First-principles data

1. ScBr₃ + CH₃SH → Sc(CH₃S)Br₂ + HBr (gas-phase protonolysis): ωB97X-D3(BJ) Sc–S internuclear separation for the new bond in the first-listed product 2.33 Å, Mayer bond order (MBO) of the newly formed Sc–S bond in the first product 1.13, partial atomic charge (Hirshfeld) on Sc in product 1 0.52 e, r_H–Br (new bond in product 2) 1.42 Å, second-product Mayer bond order for the newly created H–Br bond 0.99